{"compound": "isolated system of one neutral barium atom and one neutral mercury atom", "system": "lowest-energy state found, zero impact parameter, as a function of c.m. collision energy", "method": "scalar-relativistic LDA", "remark": "not checked against measurements", "minimum interatomic separation R_min in a collision at 1000 eV [Å]": 0.783, "minimum interatomic separation R_min in a collision at 3000 eV [Å]": 0.577}
{"compound": "an isolated pair of neutral Ne and Cd atoms", "system": "lowest electronic state found, head-on collision, by centre-of-mass energy", "method": "scalar-relativistic r²SCAN", "remark": "not checked against measurements", "minimum interatomic separation R_min in a collision at 1000 eV [Å]": 0.4924, "minimum interatomic separation R_min in a collision at 3000 eV [Å]": 0.3231}
{"compound": "isolated system of one neutral carbon atom and one neutral chromium atom", "system": "lowest-energy state found, zero impact parameter, as a function of c.m. collision energy", "method": "scalar-relativistic PBE0", "remark": "not checked against measurements", "minimum interatomic separation R_min in a collision at 1 eV [Å]": 1.238, "minimum interatomic separation R_min in a collision at 3 eV [Å]": 1.178, "minimum interatomic separation R_min in a collision at 10 eV [Å]": 1.054, "minimum interatomic separation R_min in a collision at 30 eV [Å]": 0.896, "minimum interatomic separation R_min in a collision at 100 eV [Å]": 0.702, "minimum interatomic separation R_min in a collision at 300 eV [Å]": 0.522}
{"compound": "an isolated pair of neutral P and Zn atoms", "system": "lowest electronic state found, head-on collision, by centre-of-mass energy", "method": "scalar-relativistic r²SCAN", "remark": "not checked against measurements", "minimum interatomic separation R_min in a collision at 1 eV [Å]": 1.798, "minimum interatomic separation R_min in a collision at 3 eV [Å]": 1.647, "minimum interatomic separation R_min in a collision at 10 eV [Å]": 1.423, "minimum interatomic separation R_min in a collision at 30 eV [Å]": 1.174, "minimum interatomic separation R_min in a collision at 100 eV [Å]": 0.898, "minimum interatomic separation R_min in a collision at 300 eV [Å]": 0.690}
{"compound": "an isolated pair of neutral Si and Tc atoms", "system": "lowest electronic state found, head-on collision, by centre-of-mass energy", "method": "scalar-relativistic ωB97M-V", "remark": "not checked against measurements", "minimum interatomic separation R_min in a collision at 1 eV [Å]": 1.660, "minimum interatomic separation R_min in a collision at 3 eV [Å]": 1.595, "minimum interatomic separation R_min in a collision at 10 eV [Å]": 1.450, "minimum interatomic separation R_min in a collision at 30 eV [Å]": 1.252, "minimum interatomic separation R_min in a collision at 100 eV [Å]": 1.001, "minimum interatomic separation R_min in a collision at 300 eV [Å]": 0.761}
{"compound": "isolated system of one neutral boron atom and one neutral zinc atom", "system": "lowest-energy state found, zero impact parameter, as a function of c.m. collision energy", "method": "scalar-relativistic LDA", "remark": "not checked against measurements", "minimum interatomic separation R_min in a collision at 1 eV [Å]": 1.559, "minimum interatomic separation R_min in a collision at 3 eV [Å]": 1.423, "minimum interatomic separation R_min in a collision at 10 eV [Å]": 1.196, "minimum interatomic separation R_min in a collision at 30 eV [Å]": 0.952, "minimum interatomic separation R_min in a collision at 100 eV [Å]": 0.702, "minimum interatomic separation R_min in a collision at 300 eV [Å]": 0.515}
{"compound": "isolated system of one neutral hydrogen atom and one neutral yttrium atom", "system": "lowest-energy state found, zero impact parameter, as a function of c.m. collision energy", "method": "scalar-relativistic Hartree-Fock", "remark": "not checked against measurements", "minimum interatomic separation R_min in a collision at 1000 eV [Å]": 0.1793, "minimum interatomic separation R_min in a collision at 3000 eV [Å]": 0.0947}
{"compound": "isolated system of one neutral helium atom and one neutral palladium atom", "system": "lowest-energy state found, zero impact parameter, as a function of c.m. collision energy", "method": "scalar-relativistic r²SCAN", "remark": "not checked against measurements", "minimum interatomic separation R_min in a collision at 1000 eV [Å]": 0.2724, "minimum interatomic separation R_min in a collision at 3000 eV [Å]": 0.1535}
{"compound": "isolated system of one neutral nitrogen atom and one neutral mercury atom", "system": "lowest-energy state found, zero impact parameter, as a function of c.m. collision energy", "method": "scalar-relativistic LDA", "remark": "not checked against measurements", "minimum interatomic separation R_min in a collision at 1 eV [Å]": 1.698, "minimum interatomic separation R_min in a collision at 3 eV [Å]": 1.537, "minimum interatomic separation R_min in a collision at 10 eV [Å]": 1.343, "minimum interatomic separation R_min in a collision at 30 eV [Å]": 1.138, "minimum interatomic separation R_min in a collision at 100 eV [Å]": 0.896, "minimum interatomic separation R_min in a collision at 300 eV [Å]": 0.685}
{"compound": "isolated system of one neutral rubidium atom and one neutral hafnium atom", "system": "lowest-energy state found, zero impact parameter, as a function of c.m. collision energy", "method": "scalar-relativistic r²SCAN", "remark": "not checked against measurements; lacks spin-orbit coupling, which matters here", "minimum interatomic separation R_min in a collision at 1 eV [Å]": 2.405, "minimum interatomic separation R_min in a collision at 3 eV [Å]": 2.128, "minimum interatomic separation R_min in a collision at 10 eV [Å]": 1.802, "minimum interatomic separation R_min in a collision at 30 eV [Å]": 1.506, "minimum interatomic separation R_min in a collision at 100 eV [Å]": 1.191}
{"compound": "isolated system of one neutral krypton atom and one neutral ruthenium atom", "system": "lowest-energy state found, zero impact parameter, as a function of c.m. collision energy", "method": "scalar-relativistic MP2", "remark": "not checked against measurements", "minimum interatomic separation R_min in a collision at 3 eV [Å]": 1.949, "minimum interatomic separation R_min in a collision at 10 eV [Å]": 1.671, "minimum interatomic separation R_min in a collision at 30 eV [Å]": 1.415, "minimum interatomic separation R_min in a collision at 100 eV [Å]": 1.139, "minimum interatomic separation R_min in a collision at 300 eV [Å]": 0.900, "minimum interatomic separation R_min in a collision at 1000 eV [Å]": 0.647}
{"compound": "isolated system of one neutral hydrogen atom and one neutral potassium atom", "system": "lowest-energy state found, zero impact parameter, as a function of c.m. collision energy", "method": "scalar-relativistic Hartree-Fock", "remark": "not checked against measurements", "minimum interatomic separation R_min in a collision at 1 eV [Å]": 1.581, "minimum interatomic separation R_min in a collision at 3 eV [Å]": 1.371, "minimum interatomic separation R_min in a collision at 10 eV [Å]": 1.001, "minimum interatomic separation R_min in a collision at 30 eV [Å]": 0.682, "minimum interatomic separation R_min in a collision at 100 eV [Å]": 0.4458, "minimum interatomic separation R_min in a collision at 300 eV [Å]": 0.2668}
{"compound": "isolated system of one neutral calcium atom and one neutral antimony atom", "system": "lowest-energy state found, zero impact parameter, as a function of c.m. collision energy", "method": "scalar-relativistic Hartree-Fock", "remark": "not checked against measurements", "minimum interatomic separation R_min in a collision at 1 eV [Å]": 2.504, "minimum interatomic separation R_min in a collision at 3 eV [Å]": 2.255, "minimum interatomic separation R_min in a collision at 10 eV [Å]": 1.843, "minimum interatomic separation R_min in a collision at 30 eV [Å]": 1.496, "minimum interatomic separation R_min in a collision at 100 eV [Å]": 1.158, "minimum interatomic separation R_min in a collision at 300 eV [Å]": 0.860}
{"compound": "isolated system of one neutral chromium atom and one neutral indium atom", "system": "lowest-energy state found, zero impact parameter, as a function of c.m. collision energy", "method": "scalar-relativistic CCSD(T)", "remark": "not checked against measurements; less sure, as one determinant describes the pair poorly", "minimum interatomic separation R_min in a collision at 100 eV [Å]": 1.104}
{"compound": "isolated system of one neutral molybdenum atom and one neutral antimony atom", "system": "lowest-energy state found, zero impact parameter, as a function of c.m. collision energy", "method": "scalar-relativistic r²SCAN", "remark": "not checked against measurements", "minimum interatomic separation R_min in a collision at 1000 eV [Å]": 0.705, "minimum interatomic separation R_min in a collision at 3000 eV [Å]": 0.504}
{"compound": "isolated system of one neutral lutetium atom and one neutral platinum atom", "system": "lowest-energy state found, zero impact parameter, as a function of c.m. collision energy", "method": "scalar-relativistic PBE0", "remark": "not checked against measurements; lacks spin-orbit coupling, which matters here", "minimum interatomic separation R_min in a collision at 1 eV [Å]": 1.779, "minimum interatomic separation R_min in a collision at 3 eV [Å]": 1.727, "minimum interatomic separation R_min in a collision at 10 eV [Å]": 1.608, "minimum interatomic separation R_min in a collision at 30 eV [Å]": 1.435, "minimum interatomic separation R_min in a collision at 100 eV [Å]": 1.203}
{"compound": "isolated system of one neutral copper atom and one neutral antimony atom", "system": "lowest-energy state found, zero impact parameter, as a function of c.m. collision energy", "method": "scalar-relativistic Hartree-Fock", "remark": "not checked against measurements", "minimum interatomic separation R_min in a collision at 1000 eV [Å]": 0.629, "minimum interatomic separation R_min in a collision at 3000 eV [Å]": 0.4537}
{"compound": "isolated system of one neutral yttrium atom and one neutral mercury atom", "system": "lowest-energy state found, zero impact parameter, as a function of c.m. collision energy", "method": "scalar-relativistic Hartree-Fock", "remark": "not checked against measurements", "minimum interatomic separation R_min in a collision at 1000 eV [Å]": 0.729, "minimum interatomic separation R_min in a collision at 3000 eV [Å]": 0.530}
{"compound": "an isolated pair of neutral Mg and Pd atoms", "system": "lowest electronic state found, head-on collision, by centre-of-mass energy", "method": "scalar-relativistic MP2", "remark": "not checked against measurements", "minimum interatomic separation R_min in a collision at 1 eV [Å]": 1.774, "minimum interatomic separation R_min in a collision at 3 eV [Å]": 1.661, "minimum interatomic separation R_min in a collision at 10 eV [Å]": 1.463, "minimum interatomic separation R_min in a collision at 30 eV [Å]": 1.242, "minimum interatomic separation R_min in a collision at 100 eV [Å]": 0.986, "minimum interatomic separation R_min in a collision at 300 eV [Å]": 0.740}
{"compound": "isolated system of one neutral titanium atom and one neutral iridium atom", "system": "lowest-energy state found, zero impact parameter, as a function of c.m. collision energy", "method": "scalar-relativistic MP2", "remark": "not checked against measurements; lacks spin-orbit coupling, which matters here", "minimum interatomic separation R_min in a collision at 100 eV [Å]": 1.047}
{"compound": "isolated system of one neutral silver atom and one neutral cesium atom", "system": "lowest-energy state found, zero impact parameter, as a function of c.m. collision energy", "method": "scalar-relativistic MP2", "remark": "not checked against measurements", "minimum interatomic separation R_min in a collision at 1 eV [Å]": 2.207, "minimum interatomic separation R_min in a collision at 3 eV [Å]": 2.042, "minimum interatomic separation R_min in a collision at 10 eV [Å]": 1.786, "minimum interatomic separation R_min in a collision at 30 eV [Å]": 1.525, "minimum interatomic separation R_min in a collision at 100 eV [Å]": 1.238, "minimum interatomic separation R_min in a collision at 300 eV [Å]": 0.993}
{"compound": "an isolated pair of neutral As and Xe atoms", "system": "lowest electronic state found, head-on collision, by centre-of-mass energy", "method": "scalar-relativistic ωB97M-V", "remark": "not checked against measurements", "minimum interatomic separation R_min in a collision at 1000 eV [Å]": 0.673, "minimum interatomic separation R_min in a collision at 3000 eV [Å]": 0.4738}
{"compound": "an isolated pair of neutral F and Re atoms", "system": "lowest electronic state found, head-on collision, by centre-of-mass energy", "method": "scalar-relativistic r²SCAN", "remark": "not checked against measurements; lacks spin-orbit coupling, which matters here", "minimum interatomic separation R_min in a collision at 1 eV [Å]": 1.440, "minimum interatomic separation R_min in a collision at 3 eV [Å]": 1.394, "minimum interatomic separation R_min in a collision at 10 eV [Å]": 1.274, "minimum interatomic separation R_min in a collision at 30 eV [Å]": 1.108, "minimum interatomic separation R_min in a collision at 100 eV [Å]": 0.892}
{"compound": "isolated system of one neutral rhodium atom and one neutral lanthanum atom", "system": "lowest-energy state found, zero impact parameter, as a function of c.m. collision energy", "method": "scalar-relativistic Hartree-Fock", "remark": "not checked against measurements", "minimum interatomic separation R_min in a collision at 1 eV [Å]": 1.898, "minimum interatomic separation R_min in a collision at 3 eV [Å]": 1.798, "minimum interatomic separation R_min in a collision at 10 eV [Å]": 1.630, "minimum interatomic separation R_min in a collision at 30 eV [Å]": 1.438, "minimum interatomic separation R_min in a collision at 100 eV [Å]": 1.199, "minimum interatomic separation R_min in a collision at 300 eV [Å]": 0.975}
{"compound": "isolated system of one neutral cobalt atom and one neutral indium atom", "system": "lowest-energy state found, zero impact parameter, as a function of c.m. collision energy", "method": "scalar-relativistic Hartree-Fock", "remark": "not checked against measurements", "minimum interatomic separation R_min in a collision at 3 eV [Å]": 2.048, "minimum interatomic separation R_min in a collision at 10 eV [Å]": 1.704, "minimum interatomic separation R_min in a collision at 30 eV [Å]": 1.407, "minimum interatomic separation R_min in a collision at 100 eV [Å]": 1.109, "minimum interatomic separation R_min in a collision at 300 eV [Å]": 0.851, "minimum interatomic separation R_min in a collision at 1000 eV [Å]": 0.614}
{"compound": "an isolated pair of neutral Zr and Mo atoms", "system": "lowest electronic state found, head-on collision, by centre-of-mass energy", "method": "scalar-relativistic MP2", "remark": "not checked against measurements", "minimum interatomic separation R_min in a collision at 100 eV [Å]": 1.116, "minimum interatomic separation R_min in a collision at 300 eV [Å]": 0.903, "minimum interatomic separation R_min in a collision at 1000 eV [Å]": 0.661}
{"compound": "isolated system of one neutral tin atom and one neutral thallium atom", "system": "lowest-energy state found, zero impact parameter, as a function of c.m. collision energy", "method": "scalar-relativistic PBE0", "remark": "not checked against measurements", "minimum interatomic separation R_min in a collision at 300 eV [Å]": 1.033, "minimum interatomic separation R_min in a collision at 1000 eV [Å]": 0.772, "minimum interatomic separation R_min in a collision at 3000 eV [Å]": 0.568}
{"compound": "isolated system of one neutral cobalt atom and one neutral lanthanum atom", "system": "lowest-energy state found, zero impact parameter, as a function of c.m. collision energy", "method": "scalar-relativistic PBE0", "remark": "not checked against measurements", "minimum interatomic separation R_min in a collision at 1 eV [Å]": 1.629, "minimum interatomic separation R_min in a collision at 3 eV [Å]": 1.568, "minimum interatomic separation R_min in a collision at 10 eV [Å]": 1.443, "minimum interatomic separation R_min in a collision at 30 eV [Å]": 1.274, "minimum interatomic separation R_min in a collision at 100 eV [Å]": 1.054, "minimum interatomic separation R_min in a collision at 300 eV [Å]": 0.851}
{"compound": "isolated system of one neutral fluorine atom and one neutral antimony atom", "system": "lowest-energy state found, zero impact parameter, as a function of c.m. collision energy", "method": "scalar-relativistic r²SCAN", "remark": "not checked against measurements", "minimum interatomic separation R_min in a collision at 1000 eV [Å]": 0.4855, "minimum interatomic separation R_min in a collision at 3000 eV [Å]": 0.3171}
{"compound": "isolated system of one neutral silicon atom and one neutral rubidium atom", "system": "lowest-energy state found, zero impact parameter, as a function of c.m. collision energy", "method": "scalar-relativistic Hartree-Fock", "remark": "not checked against measurements", "minimum interatomic separation R_min in a collision at 1000 eV [Å]": 0.513, "minimum interatomic separation R_min in a collision at 3000 eV [Å]": 0.3352}
{"compound": "isolated system of one neutral nickel atom and one neutral tellurium atom", "system": "lowest-energy state found, zero impact parameter, as a function of c.m. collision energy", "method": "scalar-relativistic MP2", "remark": "not checked against measurements; far from CCSD(T), as second order isn't enough", "minimum interatomic separation R_min in a collision at 10 eV [Å]": 1.529}
{"compound": "isolated system of one neutral germanium atom and one neutral hafnium atom", "system": "lowest-energy state found, zero impact parameter, as a function of c.m. collision energy", "method": "scalar-relativistic ωB97M-V", "remark": "not checked against measurements", "minimum interatomic separation R_min in a collision at 300 eV [Å]": 0.886, "minimum interatomic separation R_min in a collision at 1000 eV [Å]": 0.662, "minimum interatomic separation R_min in a collision at 3000 eV [Å]": 0.4854}